Formula & Space group & System & Method & Remark & Result \\
\hline
Cd$_2$AsI & P$\bar{6}$m2 & - & PBEsol & - & DOS near E$_F$ (about ±0.2 eV) 0.254 states/eV per atom; avg. Fermi velocity v$_F$ 5.175 10⁵ m/s \\
TiCoAgAl & P4mm & biaxially strained by -2.4% in the (001) plane & EAM (force field) & doubtful: it relaxed to a cell whose proportions differ from the given one's by over 8% & cell volume per atom 15.5 Å³/atom \\
Na3PaF8 & I4/mmm & -1.2% uniaxial strain along [001] & PBEsol & - & lowest ω$_{opt}$(Γ) (< 0 if imaginary) 51.76 1/cm; mean clamped-ion dielectric constant 2.278; directionally averaged long-wavelength refractive index 1.509; n$_e$ − n$_o$ -0.013 \\
MgCdSn2O6 & R3 & - & PET-OMAD-S (machine-learned potential) & - & cell volume per atom 12.1 Å³/atom \\